Task: estimate the DD-PBE0 on HSE06 geometries result for the W–Sr complex (WHf–SrHf) in ZrHfO4 (Pc, monoclinic) (polar orthorhombic phase, Hf and Zr in alternate (001) planes, charge -2, spin 1, about C1 symmetry, nucleus: O with 1 W at 2.07 Å, 1 Hf at 2.13 Å and 1 Zr at 2.15 Å, 2.07 Å from the atom with the most spin).
Answer: isotropic part of the ¹⁷O hyperfine tensor 1.91 MHz, axial component of the ¹⁷O hyperfine tensor, (A∥ − A_iso)/2 1.95 MHz and net spin within the atom's Voronoi cell 0.064 electrons

Task: estimate the r²SCAN on HSE06 geometries result for the K–Mg complex (K_i–Mg_Si) in quartz (SiO2) (P3221, trigonal) (charge 0, spin 1/2, about C1 symmetry, nucleus: O with 2 Si at 1.62 Å, 2.54 Å from the atom with the most spin) (remark: HSE06, which gave the structure, may spread the hole too far; in a test radical the isotropic part was over 25% off the all-electron value).
Answer: isotropic part of the ¹⁷O hyperfine tensor -9.69 MHz and axial component of the ¹⁷O hyperfine tensor, (A∥ − A_iso)/2 -9.32 MHz

Task: estimate the DD-PBE0 on HSE06 geometries result for the vacancy–Zn complex (VO–ZnGa) in monoclinic Ga2O3 (charge 0, spin 1/2, on the O site with 3 Ga at a mean 1.91 Å and the Ga site with 6 O at a mean 2.00 Å, about C1 symmetry, nucleus: O with 4 Ga at 1.88 to 2.07 Å, 1.88 Å from the atom with the most spin) (remark: this charge is never the stable one).
Answer: isotropic part of the ¹⁷O hyperfine tensor -36.3 MHz, axial component of the ¹⁷O hyperfine tensor, (A∥ − A_iso)/2 -6.74 MHz, ¹⁷O quadrupole coupling constant -2.46 MHz and net spin within the atom's Voronoi cell 0.041 electrons

Task: estimate the PBEsol on HSE06 geometries result for Tc on Al's site in alpha-Al2O3 (R-3c) (charge +3, spin 1/2, about C1 symmetry, nucleus: O with 3 Al at 1.91 to 2.12 Å and 1 Tc at 1.95 Å, 1.95 Å from the atom with the most spin).
Answer: isotropic part of the ¹⁷O hyperfine tensor 1.31 MHz, axial component of the ¹⁷O hyperfine tensor, (A∥ − A_iso)/2 -5.00 MHz, ¹⁷O quadrupole coupling constant -2.45 MHz and net spin within the atom's Voronoi cell 0.028 electrons

Q: What does r²SCAN on HSE06 geometries give for the F–Ga complex (F_i–Ga_In) in cubic In2O3 (charge 0, spin 1/2, on the In site with 6 O at a mean 2.18 Å, about C1 symmetry, nucleus: O with 1 Ga at 1.95 Å and 2 In at 2.24 to 2.32 Å, with the most spin) (remark: in a test radical the isotropic part was over 25% off the all-electron value)?
A: The isotropic part of the ¹⁷O hyperfine tensor is -100 MHz and the axial component of the ¹⁷O hyperfine tensor, (A∥ − A_iso)/2 is -120 MHz.

Q: What does PBEsol on HSE06 geometries give for the Ta–Mg complex (TaHf–MgHf) in ferroelectric orthorhombic HfO2 (charge -2, spin 1/2, about C1 symmetry, nucleus: O with 1 Ta at 2.03 Å and 2 Hf at 2.11 to 2.15 Å, 2.03 Å from the atom with the most spin) (remark: the electron may be partly the host's own)?
A: The isotropic part of the ¹⁷O hyperfine tensor is 4.01 MHz, the axial component of the ¹⁷O hyperfine tensor, (A∥ − A_iso)/2 is -3.80 MHz, the ¹⁷O quadrupole coupling constant is 2.17 MHz and the net spin within the atom's Voronoi cell is 0.044 electrons.

Task: estimate the r²SCAN on HSE06 geometries result for the H–Hf complex (H_i–Hf_Ge) in quartz-type GeO2 (charge 0, spin 1/2, about C1 symmetry, nucleus: O with 1 H at 0.98 Å, 1 Hf at 2.02 Å and 1 Ge at 2.18 Å, 2.18 Å from the atom with the most spin) (remark: this charge is never the stable one; in a test radical the isotropic part was over 25% off the all-electron value).
Answer: isotropic part of the ¹⁷O hyperfine tensor -152 MHz and axial component of the ¹⁷O hyperfine tensor, (A∥ − A_iso)/2 -24.9 MHz

Task: estimate the HSE06 result for a Hg-for-Mg substitution (HgMg) in MgO (Fm-3m, cubic) (charge +1, spin 1/2, about D4h symmetry, nucleus: O with 5 Mg at 1.99 to 2.12 Å and 1 Hg at 2.29 Å, 2.29 Å from the atom with the most spin, mean of 2 alike).
Answer: isotropic part of the ¹⁷O hyperfine tensor 11.5 MHz, axial component of the ¹⁷O hyperfine tensor, (A∥ − A_iso)/2 2.10 MHz, ¹⁷O quadrupole coupling constant -1.05 MHz, nuclear quadrupole coupling asymmetry η 0.00, net spin within the atom's Voronoi cell -0.017 electrons and s contribution to the site's PAW-sphere spin magnetisation -0.001 electrons